dissociation of adsorbed BN(CH3)2 into adsorbed N(CH3)2 and B on Mo(110) by rev-vdW-DF2 -> length of the breaking B-N bond in the transition state 2.34 angstrom, rigid-slab imaginary frequency at the first-order saddle point, given as a positive number 263 1/cm, Bader charge on the adsorbate in the transition state (net) -0.86 e, ZPE(TS) − ZPE(reactant state) -0.07 eV